Simulation summary

Ca3SbN in Pm-3m, #221
functional: DD-RSH-CAM with spin-orbit coupling
calculated minimum direct energy gap less the fundamental gap with the dielectric-dependent range-separated hybrid DD-RSH-CAM: 0.00 eV

Y2HgH2 in I4/mmm, #139
functional: DFT-r2SCAN
formation enthalpy: -0.75 eV per atom

LiCl3 in Pnma, #62
functional: DFT-r2SCAN
reflectivity at 58.4 nm (TDDFT): 8.2 %
reflectivity at 30.4 nm (TDDFT): 0.23 %
absorption length at 58.4 nm (TDDFT): 11.7 nm
absorption length at 30.4 nm (TDDFT): 402.9 nm
absorption length ratio L_abs(30.4 nm)/L_abs(58.4 nm): 34.5

Na2Ca2N in P-3m1, #164
functional: DFT-PBEsol
intrinsic (phonon-limited) resistivity along the easy transport direction at room temperature: 5.18 μΩ cm
resistivity anisotropy ρ_max/ρ_min: 26.29
electrical resistivity of a square nanowire 8 nm wide at room temperature: 17.4 μΩ cm

UTc2Si in Fm-3m, #225
functional: DFT-r2SCAN
cell volume per atom: 16.2 A^3/atom

Hg3SiF6 in R-3
functional: the Bethe-Salpeter equation (on r2SCAN's bands)
S1 exciton binding energy (BSE): 0.957 eV
energy separation from S1 to the first bright excitonic state: 0.000 meV
first bright exciton's total oscillator strength: 9.48 per nm³
oscillator strength of the first bright exciton along its strongest polarization direction: 28.5 per nm³
E(S1) − E(T1): 963.4 meV

Lu6NiCu5Si6 in P-62m, #189
functional: DFT-r2SCAN
formation enthalpy: -0.71 eV per atom

CuInZrO4 in R3m, #160
functional: DFT-r2SCAN
highest Γ-point phonon frequency without LO–TO splitting: 915 cm^-1

SrMgGe2O6 in R3, #146
functional: a calculation of effective masses (r2SCAN on HSE06's structure, without spin-orbit coupling)
mh* along the lightest direction: 3.14 m₀
mh* along the heaviest direction: 10.91 m₀
energy separation between the highest and second-highest valence bands at the VBM k-point: 0.23 eV
minimum interband spacing to the next-higher band over near-edge electron states: 3.00 eV
smallest separation ΔE_min to the next band for near-edge hole states: 0.02 eV

CaBiO2Cl in P21/m
functional: DFT-r2SCAN
formation enthalpy: -2.22 eV per atom

LiMoO3F in C2/m, #12
functional: DFT-HSE06
low-frequency dielectric constant: 12.1

CsPbF3 in R3c
functional: DFT-HSE06
calculated Eg^dir: 4.79 eV
calculated SOC-corrected band gap: 3.75 eV

CsHgCl3 in P3221, #154
functional: an optimally tuned hybrid (PBE-based, with a spin-orbit correction)
calculated Eg^dir − Eg (optimally tuned hybrid): 0.48 eV

Li2TlIn in Fm-3m, #225
functional: DFT-r2SCAN
logarithmic average phonon frequency ω_log in r2SCAN: 7.2 meV
clean-limit London penetration depth (r2SCAN): 32 nm
r2SCAN superconducting coherence length in the clean limit: 338 nm
relative width of the superconducting gap distribution on the Fermi surface (r2SCAN functional): 32 %
λep⟨(ħω)²⟩ with the r²SCAN functional: 158 meV²
thermodynamic critical field μ₀H_c(T = 0 K): 24 mT

LiSr2Pd2 in Immm, #71
functional: DFT-r2SCAN
ρ: 5.36 g/cm^3
decomposition energy (negative if stable): -2 meV atom⁻¹
atomisation energy per atom: 3.18 eV per atom
DOS at EF: 0.38 per eV per atom

W2ReB2C2 in P63mc, #186
functional: time-dependent LDA
main peak position of the TDDFT energy-loss function: 27.9 eV

Rb2WSe4 (rubidium tetraselenotungstate) in Pnma, #62
functional: r2SCAN+rVV10
formation enthalpy: -0.98 eV per atom

rhombohedral perovskite lanthanum orthochromite
functional: r2SCAN+U+rVV10, averaged at 300 K
⟨mh*⟩: 4.24 m₀

HfSnS3 in R-3, #148
functional: r2SCAN+rVV10
net magnetic moment μ: 0.00 Bohr magnetons per atom

BaCuSn2 in Cmcm, #63
functional: DFT-r2SCAN
cell volume per atom: 27.4 A^3/atom

BeTiO3 in Pmc21
functional: DFT-r2SCAN
cell volume per atom: 11.3 A^3/atom

BeO in P42/mnm
functional: DFT-r2SCAN
net magnetic moment μ: 0.00 Bohr magnetons per atom

CsBF4 (cesium fluoborate) in I4/mcm, #140
functional: r2SCAN, of the electrons alone, at long wavelengths
index of refraction: 1.369
birefringence: 0.003
experiment: CsBF4 (orthorhombic, Pnma): refractive index = 1.35 (at 589.6 nm)

CaZnH4 in I-42m, #121
functional: r2SCAN, static, by perturbation theory
powder average of the second-order non-linear coefficient d at zero frequency: 1.32 pm/V
static SHG d_max (parallel polarizations): 1.80 pm/V